First-principles data

compound & symmetry & theory & result \\
\hline
Ba2PdCu3Sn4 & P-4m2 & r2SCAN meta-GGA & unscreened free-carrier plasma energy ħω_p 4.61 eV; minimum unscreened plasma energy over polarizations 2.51 eV; lowest plasmon energy 11.55 eV; Q_LSP (−ε′/ε″) at 633 nm 0.78; solar absorptivity of the opaque material 39 %; luminous transmittance of a 10 nm thick film 45 % \\
Fe2NiSi & I4/mmm & r2SCAN meta-GGA & unscreened free-carrier plasma energy ħω_p 5.69 eV; minimum unscreened plasma energy over polarizations 5.48 eV; lowest plasmon energy 19.79 eV; Q_LSP (−ε′/ε″) at 633 nm 0.25; solar absorptivity of the opaque material 39 %; luminous transmittance of a 10 nm thick film 23 % \\
MgNb2Ru3 & P4/mmm & r2SCAN meta-GGA & unscreened free-carrier plasma energy ħω_p 2.95 eV; minimum unscreened plasma energy over polarizations 2.17 eV; lowest plasmon energy 12.32 eV; solar absorptivity of the opaque material 42 %; luminous transmittance of a 10 nm thick film 12 %; hyperbolic bandwidth 0.00 eV \\
Zr5P2Te4 & #166 & r²SCAN+rVV10 & unscreened free-carrier plasma energy ħω_p 2.07 eV; minimum unscreened plasma energy over polarizations 1.02 eV; lowest plasmon energy 18.50 eV; solar absorptivity of the opaque material 49 %; luminous transmittance of a 10 nm thick film 27 %; hyperbolic bandwidth 0.00 eV \\
Sc2HfAuN & #123 & r2SCAN meta-GGA & unscreened free-carrier plasma energy ħω_p 2.48 eV; lowest plasmon energy 9.62 eV; solar absorptivity of the opaque material 54 %; luminous transmittance of a 10 nm thick film 24 %; hyperbolic bandwidth 0.00 eV; interband ε2 averaged over 800–2500 nm 18 \\
MnCoPdGa & F-43m & r2SCAN meta-GGA & unscreened free-carrier plasma energy ħω_p 5.92 eV; lowest plasmon energy 14.56 eV; solar absorptivity of the opaque material 45 %; luminous transmittance of a 10 nm thick film 23 %; interband ε2 averaged over 800–2500 nm 5.9 \\
Ti2Co3Ge2 & #160 & r2SCAN meta-GGA & unscreened free-carrier plasma energy ħω_p 1.69 eV; lowest plasmon energy 17.54 eV; solar absorptivity of the opaque material 50 %; luminous transmittance of a 10 nm thick film 16 %; hyperbolic bandwidth 0.00 eV; interband ε2 averaged over 800–2500 nm 12 \\
CaLaPt2In4 & #38 & r2SCAN meta-GGA & unscreened free-carrier plasma energy ħω_p 3.71 eV; minimum unscreened plasma energy over polarizations 3.52 eV; lowest plasmon energy 12.21 eV; solar absorptivity of the opaque material 43 %; luminous transmittance of a 10 nm thick film 23 %; hyperbolic bandwidth 0.00 eV \\
VWIr6 & #123 & r2SCAN meta-GGA & unscreened free-carrier plasma energy ħω_p 5.58 eV; solar absorptivity of the opaque material 33 %; luminous transmittance of a 10 nm thick film 9 %; hyperbolic bandwidth 0.00 eV; interband ε2 averaged over 800–2500 nm 56 \\
Ni4Zn & R-3m & r2SCAN meta-GGA & unscreened free-carrier plasma energy ħω_p 5.06 eV; minimum unscreened plasma energy over polarizations 4.08 eV; lowest plasmon energy 11.49 eV; Q_LSP (−ε′/ε″) at 633 nm 0.58; solar absorptivity of the opaque material 29 %; luminous transmittance of a 10 nm thick film 21 % \\
Ti4Al2CN & P-3m1 & r2SCAN meta-GGA & unscreened free-carrier plasma energy ħω_p 3.34 eV; minimum unscreened plasma energy over polarizations 2.67 eV; lowest plasmon energy 15.99 eV; solar absorptivity of the opaque material 48 %; luminous transmittance of a 10 nm thick film 26 %; hyperbolic bandwidth 0.00 eV \\
LaY3Pd4 & #6 & r2SCAN meta-GGA & unscreened free-carrier plasma energy ħω_p 3.23 eV; minimum unscreened plasma energy over polarizations 2.64 eV; lowest plasmon energy 11.19 eV; Q_LSP (−ε′/ε″) at 633 nm 0.12; solar absorptivity of the opaque material 44 %; luminous transmittance of a 10 nm thick film 32 % \\